Crystal  Space group  Case  Theory  Calculated smallest direct gap [eV]
BSiPN4  R3  -  HSE03  5.851
KBaTeF  P4/nmm  -  AM05  2.231
triclinic C3H6N8  P-1  -  DD-RSH-CAM  7.128
monoclinic Mo4SSe3Te4  Cm  sheared by +1.2% between the [010] and [100] axes  r²SCAN+rVV10  1.107